VPt2S2Se4 (P3m1) (no spin) was studied in r2SCAN+D3(BJ), where its DOS within ~0.4 eV of EF equals 0.385 states/eV per atom and its energy relative to the ferromagnetically initialized configuration equals 329.7 meV per V atom.